Cu2Pd5 (C2/m, No. 12), +1.8% shear, axes [100] and [010] by PET-OMat-S (machine-learned potential) -> energy difference ΔE with respect to the unstrained lattice 1.120 meV atom⁻¹, σ_shear 1.366 GPa
wurtzite aluminum arsenide (P6_3mc, No. 186), [11-20] axis strained by -3.6%, remaining dimensions unchanged by PET-MAD-S 1.6 (machine-learned potential) -> energy difference ΔE with respect to the unstrained lattice 12.47 meV atom⁻¹, uniaxial normal stress (compression negative) -5.018 GPa
antimony(III) telluride (Sb2Te3), sheet, biaxial strain ε∥ = -1.5% by DFT (PBE) -> energy difference ΔE with respect to the unstrained lattice 3.953 meV atom⁻¹, average in-plane stress (tensile positive) -1.196 N/m
WNbO4 (Cmmm), +1.5% biaxial strain in the (001) plane by PET-MAD-S 1.6 (machine-learned potential) -> energy difference ΔE with respect to the unstrained lattice 9.103 meV atom⁻¹, mean in-plane stress (negative in compression) 8.426 GPa
MoW (Pmm2, No. 25), [010] axis strained by +2.4%, remaining dimensions unchanged by DFT (PBEsol) (remark: doubtful) -> energy difference ΔE with respect to the unstrained lattice 12.62 meV atom⁻¹
strontium nitride chloride (Sr2NCl) (R-3m, No. 166), -4.5% biaxial (0001) strain at constant perpendicular cell length by PET-MAD-S 1.6 (machine-learned potential) -> energy difference ΔE with respect to the unstrained lattice 41.34 meV atom⁻¹, mean in-plane stress (negative in compression) -6.891 GPa
WMoNb2S8, sheet, biaxial strain ε∥ = -1% by DFT (PBE) -> energy difference ΔE with respect to the unstrained lattice 3.050 meV atom⁻¹, average in-plane stress (tensile positive) -1.584 N/m
SnPb6S7 (R-3, No. 148), [11-20] axis strained by -3%, remaining dimensions unchanged by DFT (PBE) -> energy difference ΔE with respect to the unstrained lattice 7.532 meV atom⁻¹, uniaxial normal stress (compression negative) -3.038 GPa
skutterudite CoAs3 (Im-3), +1.5% shear strain between [001] and [110] by r2SCAN meta-GGA -> energy difference ΔE with respect to the unstrained lattice 1.078 meV atom⁻¹, σ_shear 1.335 GPa
RhRu (C2, No. 5), +1% biaxial strain parallel to (010) by r2SCAN meta-GGA (remark: doubtful) -> energy difference ΔE with respect to the unstrained lattice 4.986 meV atom⁻¹
SnGeS3Se (P1, No. 1), +3% biaxial (001) strain at constant perpendicular cell length by DFT (PBEsol) -> energy difference ΔE with respect to the unstrained lattice 3.624 meV atom⁻¹, mean in-plane stress (negative in compression) 0.769 GPa
NiTi2ZrSi4 (Pm, No. 6), +4.5% shear, axes [100] and [010] by PET-OMat-S (machine-learned potential) -> energy difference ΔE with respect to the unstrained lattice 5.512 meV atom⁻¹, σ_shear 2.643 GPa
SnSi3 (P-4m2, No. 115), +2% biaxial (110) strain at constant perpendicular cell length by DFT (PBEsol) -> energy difference ΔE with respect to the unstrained lattice 9.562 meV atom⁻¹, mean in-plane stress (negative in compression) 3.202 GPa
InAlBi2 (R3m), +1.6% biaxial strain in the (0001) plane by DFT (PBEsol) -> energy difference ΔE with respect to the unstrained lattice 3.967 meV atom⁻¹, mean in-plane stress (negative in compression) 1.181 GPa
HfAgGa2 (P4/mmm), +3% biaxial strain in the (001) plane, other dimensions held by SevenNet-0 (machine-learned potential) -> energy difference ΔE with respect to the unstrained lattice 18.49 meV atom⁻¹, mean in-plane stress (negative in compression) 5.232 GPa
Ru2GeSi (P2_1, No. 4), -1.6% uniaxial strain parallel to [010] by DFT (PBE) -> energy difference ΔE with respect to the unstrained lattice 1.961 meV atom⁻¹, uniaxial normal stress (compression negative) -2.725 GPa
NiPt3Ge2Si2 (Pm, No. 6), +1.5% shear, axes [010] and [100] by SevenNet-0 (machine-learned potential) -> energy difference ΔE with respect to the unstrained lattice 0.318 meV atom⁻¹, σ_shear 0.441 GPa
PdPtSi2 (Pmc2_1, No. 26), -2% biaxial strain parallel to (001) by SevenNet-0 (machine-learned potential) -> energy difference ΔE with respect to the unstrained lattice 6.322 meV atom⁻¹, mean in-plane stress (negative in compression) -3.221 GPa
SnHfZn2O6 (P2_1/c, No. 14), +1.5% biaxial strain parallel to (010) by MACE-MPA-0 (machine-learned potential) -> energy difference ΔE with respect to the unstrained lattice 4.899 meV atom⁻¹, mean in-plane stress (negative in compression) 4.472 GPa
tin(IV) sulfide (SnS2), sheet, uniaxial strain of +4% parallel to the shortest primitive vector by MACE-MPA-0 (machine-learned potential) -> energy difference ΔE with respect to the unstrained lattice 11.32 meV atom⁻¹, σ2D (uniaxial, tensile positive) 2.173 N/m
SnSi2O6 (C2, No. 5), +1.6% biaxial strain parallel to (001) by rigid-ion Morse (force field) -> energy difference ΔE with respect to the unstrained lattice 1.343 meV atom⁻¹, mean in-plane stress (negative in compression) 0.905 GPa
Ge15Si (P3m1, No. 156), -1.2% biaxial strain parallel to (0001) by PET-OMAD-S (machine-learned potential) -> energy difference ΔE with respect to the unstrained lattice 3.214 meV atom⁻¹, mean in-plane stress (negative in compression) -1.926 GPa
HfZrMo4N6 (P312), +1% biaxial strain in the (0001) plane by PET-OMAD-S (machine-learned potential) -> energy difference ΔE with respect to the unstrained lattice 3.363 meV atom⁻¹, mean in-plane stress (negative in compression) 5.066 GPa
magnesia (MgO), +4.5% biaxial strain parallel to (111) by DFT-LDA -> energy difference ΔE with respect to the unstrained lattice 42.38 meV atom⁻¹, mean in-plane stress (negative in compression) 15.18 GPa
AlAuSe2 (Pmn2_1, No. 31), +2.4% uniaxial strain parallel to [100] by PET-OMat-S+D3(BJ) (machine-learned potential) -> energy difference ΔE with respect to the unstrained lattice 2.988 meV atom⁻¹, uniaxial normal stress (compression negative) 1.796 GPa
cadmium metastannate (CdSnO3) (C2/m, No. 12), -2% biaxial strain parallel to (001) by PET-OMAD-S (machine-learned potential) -> energy difference ΔE with respect to the unstrained lattice 4.904 meV atom⁻¹, mean in-plane stress (negative in compression) -2.977 GPa
cubic STO (Pm-3m, No. 221), -4.5% uniaxial strain parallel to [111] by DFT-LDA -> energy difference ΔE with respect to the unstrained lattice 23.48 meV atom⁻¹, uniaxial normal stress (compression negative) -14.41 GPa
Ti2PtPdSi4 (Pm), -3.6% biaxial strain in the (100) plane by MACE-MPA-0 (machine-learned potential) (remark: doubtful: it relaxed to a cell whose proportions differ from the given one's by over 8%) -> energy difference ΔE with respect to the unstrained lattice -2.023 meV atom⁻¹, mean in-plane stress (negative in compression) 0.390 GPa
Ga3AlO6 (R3), +1.6% biaxial strain in the (0001) plane by r2SCAN meta-GGA (remark: doubtful) -> energy difference ΔE with respect to the unstrained lattice 7.999 meV atom⁻¹
VHfO4 (P2_1/c, No. 14), +0.8% uniaxial strain parallel to [010] by MACE-MPA-0 (machine-learned potential) -> energy difference ΔE with respect to the unstrained lattice 0.326 meV atom⁻¹, uniaxial normal stress (compression negative) 1.139 GPa
GaIn5NAs5 (Cm, No. 8), -0.75% uniaxial strain parallel to [001] by DFT-LDA -> energy difference ΔE with respect to the unstrained lattice 0.242 meV atom⁻¹, uniaxial normal stress (compression negative) -0.433 GPa
Ti2NbTaSi4 (Pmmm), +0.8% biaxial strain in the (010) plane by DFT (PBE) -> energy difference ΔE with respect to the unstrained lattice 2.006 meV atom⁻¹, mean in-plane stress (negative in compression) 2.741 GPa